Calculated properties

(101)-oriented alpha-cristobalite SiO2 with 4.9 Q3 Si-OH surface sites per nm², band of the symmetric N-C stretch of CH3 bonded to N (the lower in wavenumber of 2 such; one mode per cell) at the reacting site after the step Hf-O-H* + SiH(NMe2)3 → Hf-O-SiH(NMe2)2* + HNMe2 (earlier: HfCl4 binds at O-H and loses Cl as HCl, then H2O replaces the grafted group's Cl with OH, releasing HCl (three times)), A_cell = 1.6 nm²
functional: DFT (PBEsol)
remark: not checked against measurements; the product may have lower forms
out-of-plane IR intensity per cell: 3.7 km/mol